formula	space group	system	theory	result	lab value
KMnGaAs2	I-4m2	-	r2SCAN linear response	magnon bandwidth by linear response 94 meV; Curie-Weiss temperature by linear response -547 K; magnon speed by linear response 38.7 km/s	-
CsFeO2	I-42d	-	r2SCAN linear response	magnon bandwidth by linear response 198 meV; Curie-Weiss temperature by linear response -1626 K; magnon speed by linear response 63.2 km/s	-
MgVICl3	C2/m	-	r2SCAN linear response	magnon bandwidth by linear response 18 meV; Curie-Weiss temperature by linear response -112 K; magnon speed by linear response 10.0 km/s	-
calcium chromium phosphide CaCrP	P4/nmm	-	r2SCAN linear response	magnon bandwidth by linear response 210 meV; Curie-Weiss temperature by linear response -2106 K	-
rubidium iron palladium fluoride RbFePdF6	P4/nmm	-	r2SCAN linear response	magnon bandwidth by linear response 228 meV; Curie-Weiss temperature by linear response -441 K; spin-wave stiffness by linear response 779 meV Å²; mean-field Curie temperature by linear response 745 K	-
Ni9O8F2	C2/m	transition: Curie	r2SCAN linear response	magnon bandwidth by linear response 178 meV; spin-wave stiffness by linear response 2361 meV Å²	-
rubidium iron oxide RbFeO2	I-42d	-	r2SCAN linear response	magnon bandwidth by linear response 180 meV; Curie-Weiss temperature by linear response -1482 K; magnon speed by linear response 55.9 km/s	-
trirutile LiFe2F6	P42nm	-	r2SCAN linear response	magnon bandwidth by linear response 46 meV; Curie-Weiss temperature by linear response -123 K; magnon speed by linear response 9.5 km/s	-
Ni2SeS	P-6m2	-	r2SCAN linear response	magnon bandwidth by linear response 333 meV; Curie-Weiss temperature by linear response -525 K; magnon speed by linear response 106.8 km/s	-
lanthanum manganese nitride La3Mn2N5	Immm	-	r2SCAN linear response	magnon bandwidth by linear response 125 meV; Curie-Weiss temperature by linear response -1052 K; magnon speed by linear response 50.3 km/s	-
CsMgFeS3	Ama2	-	r2SCAN linear response	magnon bandwidth by linear response 214 meV; Curie-Weiss temperature by linear response -1986 K; magnon speed by linear response 93.3 km/s	-
manganese telluride MnTe	Pnma	-	r2SCAN linear response	magnon bandwidth by linear response 63 meV; Curie-Weiss temperature by linear response -1021 K; magnon speed by linear response 19.4 km/s	MnTe (phase not stated): Curie-Weiss temperature = -690 K (hexagonal layered magnetic-ion lattice)
Sr3Mn2O7	I4/mmm	-	r2SCAN linear response	magnon bandwidth by linear response 45 meV; Curie-Weiss temperature by linear response -366 K; magnon speed by linear response 16.6 km/s; mean-field Néel temperature by linear response 267 K	-
Ca2CuO2Br2	I4/mmm	-	r2SCAN linear response	magnon bandwidth by linear response 524 meV; Curie-Weiss temperature by linear response -281 K; magnon speed by linear response 168.6 km/s; mean-field Néel temperature by linear response 459 K	-
BaFeON	P31	-	r2SCAN linear response	magnon bandwidth by linear response 281 meV; Curie-Weiss temperature by linear response -2070 K; magnon speed by linear response 97.6 km/s	-
barium chromium osmium oxide Ba2CrOsO6	P-6m2	-	r2SCAN linear response	magnon bandwidth by linear response 244 meV; Curie-Weiss temperature by linear response -960 K; magnon speed by linear response 67.1 km/s	-
Ruddlesden–Popper Sr2FeO3F	-	-	r2SCAN linear response	magnon bandwidth by linear response 100 meV; Curie-Weiss temperature by linear response -816 K; magnon speed by linear response 41.5 km/s	-
NiFeF6	Fm-3m	-	r2SCAN linear response	magnon bandwidth by linear response 367 meV; Curie-Weiss temperature by linear response 239 K; mean-field Curie temperature by linear response 545 K	-
neodymium nickel oxide Nd2NiO4	I4/mmm	-	r2SCAN linear response	magnon bandwidth by linear response 187 meV; Curie-Weiss temperature by linear response -560 K; magnon speed by linear response 77.1 km/s; mean-field Néel temperature by linear response 623 K	-
rubidium nickel cobalt chloride Rb2NiCoCl6	P4/mmm	-	r2SCAN linear response	magnon bandwidth by linear response 171 meV; Curie-Weiss temperature by linear response -455 K; magnon speed by linear response 43.7 km/s; mean-field Néel temperature by linear response 512 K	-
molybdenum fluoride MoF3	Pm-3m	-	r2SCAN linear response	magnon bandwidth by linear response 101 meV; Curie-Weiss temperature by linear response -520 K; magnon speed by linear response 36.3 km/s	-
CuMg2O2Cl2	I4/mmm	-	r2SCAN linear response	magnon bandwidth by linear response 597 meV; Curie-Weiss temperature by linear response -272 K; magnon speed by linear response 192.2 km/s; mean-field Néel temperature by linear response 533 K	-
strontium iron oxide Sr3Fe2O5	Cmmm	-	r2SCAN linear response	magnon bandwidth by linear response 69 meV; Curie-Weiss temperature by linear response -401 K; magnon speed by linear response 31.4 km/s	-
SrFe2O3Cl2	Immm	-	r2SCAN linear response	magnon bandwidth by linear response 114 meV; Curie-Weiss temperature by linear response -1011 K; magnon speed by linear response 47.8 km/s	-
cobalt sulfide CoS	F-43m	-	r2SCAN linear response	magnon bandwidth by linear response 122 meV; Curie-Weiss temperature by linear response -759 K; magnon speed by linear response 43.4 km/s; mean-field Néel temperature by linear response 235 K	CoS (P63/mmc): Curie-Weiss temperature = -632 K
lead bismuth iron selenide PbBiFeSe4	Imm2	-	r2SCAN linear response	magnon bandwidth by linear response 129 meV; Curie-Weiss temperature by linear response -1004 K; magnon speed by linear response 58.4 km/s	-
lanthanum actinium iron oxide LaAc3Fe4O12	Im-3m	-	r2SCAN linear response	magnon bandwidth by linear response 122 meV; Curie-Weiss temperature by linear response -955 K; magnon speed by linear response 42.9 km/s	-
V2OTe2	I4/mmm	-	r2SCAN linear response	magnon bandwidth by linear response 439 meV; Curie-Weiss temperature by linear response -710 K; mean-field Néel temperature by linear response 1132 K	-